RPBE//rev-vdW-DF2 predicts that SiFI2 adsorbed on Ni/Si-terminated NiSi(010) (axes b < a < c) (remark: the same calculation in rev-vdW-DF2 missed its lab check) has a ΔE_f [HF(g)/SiH4(g)/HI(g)/H2(g) reference] of -2.63 eV. RPBE//rev-vdW-DF2 gives SiH3 adsorbed on the Si-terminated Mo3Si(110) surface precovered with 17.7 Si atoms/nm² (slab cell with a surface area of 1.35 nm²) (remark: the same calculation in rev-vdW-DF2 missed its lab check on clean surfaces; the search may have missed a lower arrangement of the layer) an energy of formation from SiH4(g) and H2(g) of -0.19 eV and a weakening of adsorption relative to the clean surface (positive if weaker) of 0.49 eV. DFT-HSE06 predicts that H interstitial near the a-SiO2/β-Ga2O3(-201) interface (1.6 Å into the amorphous SiO2 from interface 2, bonded to 1 O at charge +1, bonded to 1 Ga at charge -1, Fermi level at the VBM of β-Ga2O3, against H2 molecules) (remark: one site in one model; its depth differs with its charge; not checked against measurements) has an E_form(q = +1) of -4.23 eV. rev-vdW-DF2 predicts that CHCO* on Rh(100) (remark: this method missed its lab check) has a formation energy w.r.t. CH4(g) + H2O(g) + H2(g) of 2.15 eV. optB88-vdW//rev-vdW-DF2 predicts that CH3C(CH3)NCH adsorbed on Al-terminated NiAl(100) (remark: the same calculation in rev-vdW-DF2 missed its lab check) has a formation energy w.r.t. CH4(g) + NH3(g) + H2(g) of 2.49 eV. RPBE//rev-vdW-DF2 gives NH2NH adsorbed on Mo(321) precovered with 1.2 PhEt per nm² (1.67 nm² cell, PhEt: ethylbenzene) (remark: the same calculation in rev-vdW-DF2 missed its lab check on clean surfaces) an energy of formation from NH3(g) and H2(g) of 0.73 eV. DFT-HSE06 gives N substituting for O near the a-Al2O3/a-InGaZnO4 interface (1.8 Å into the amorphous InGaZnO4 from interface 2, at a site bonded to 2 In + 2 Zn, Fermi level at the VBM of amorphous InGaZnO4, against N2 molecules and O2 molecules) (remark: one site in one model; includes a wider rearrangement of the stack; not converged with the cell's size; not checked against measurements) an E_form(q = +2) of 1.75 eV. DFT-r2SCAN gives N substituting for O near the a-Al2O3/a-InGaZn4O7 interface (1.0 Å into the amorphous InGaZn4O7 from interface 1, at a site bonded to 1 Al + 2 Ga + 1 Zn, Fermi level at the VBM of amorphous InGaZn4O7, against N2 molecules and O2 molecules) (remark: one site in one model; a nearby site is lower; a lower state of another sort isn't counted; includes a wider rearrangement of the stack; not converged with the cell's size; an unsure charge correction; not checked against measurements) an E_form(q = +5) of 3.36 eV. r2SCAN+rVV10//rev-vdW-DF2 predicts that CH2CH2I adsorbed on Ru(0001) with an I precoverage of 4.9 nm⁻² (slab cell with a surface area of 1.02 nm²) (remark: the same calculation in rev-vdW-DF2 missed its lab check on clean surfaces; an adsorbed state may be short-lived) has a formation energy w.r.t. CH4(g) + HI(g) + H2(g) of 1.42 eV. DFT-r2SCAN predicts that interstitial O near the interface of amorphous SiO2 on amorphous InGaZnO4 (model 2) (1.1 Å into the amorphous SiO2 from interface 2, bonded to 1 In + 1 O at charge +1, bonded to 3 In at charge -2, Fermi level at the VBM of amorphous InGaZnO4, against O2 molecules) (remark: one site in one model; its depth differs with its charge; not checked against measurements) has an E_form(q = +1) of 0.88 eV. RPBE//rev-vdW-DF2 gives atomic H adsorbed on Si-terminated IrSi(011) (axes b < a < c) precovered with 7.6 Si per nm² (1.57 nm² cell) (remark: the same calculation in rev-vdW-DF2 missed its lab check on clean surfaces) a formation energy with H2(g) as the reference state of -0.43 eV and a weakening of adsorption relative to the clean surface (positive if weaker) of -0.20 eV. DFT-r2SCAN gives O-site F in amorphous Ga-Zn mixed oxide ([Ga]:[Zn] = 1:5) (O site whose first shell was Zn at 1.82, 2.05, 2.12 and 2.18 Å, electron chemical potential at the CBM, atomic chemical potentials set by ½F2 and ½O2) (remark: a learned potential made the glass; not checked against measurements; one site in one model) an E_form, charge state +1 of -1.32 eV.